Sc$_{2}$Fe$_{2}$Zn (Immm); PBEsol; V/N 15 A^3/atom
C$_{18}$H$_{10}$Cl$_{2}$O$_{2}$Te$_{2}$ (P-1); r2SCAN+D3(BJ); V/N 12 A^3/atom
V3Al (P4/mmm); r2SCAN; V/N 14 A^3/atom
AgSnTlS$_{3}$ (Cmcm), -1.6% isotropic strain within the (001) plane; PBEsol; V/N 22 A^3/atom